Calculated properties

Within r2SCAN with half a core hole, an O atom (neighbours Ga at 1.87 Å (which has 4 O), Ga at 1.89 Å (4 O), In at 2.13 Å (5 O)) in underdense amorphous InGaZnO4 of density 4.75 g/cm³ (sample from quench run 6, no defects, structurally rearranged to lower energy, line broadening of 1 eV, absolute energy scale set by the measured peak of ZnO) (remark: such values missed their lab check; a learned potential made the glass) is found to have an E_onset (O K-edge, σ = 0.25 Mb) of 532.34 eV, a centre of gravity of the oxygen K-edge X-ray absorption spectrum over 528–548 eV of 538.94 eV, a X-ray absorption peak energy E_p (O K edge, 1st of 2 peaks) of 535.6 eV and a hν at the 2nd of 2 O K-edge absorption maxima of 538.8 eV.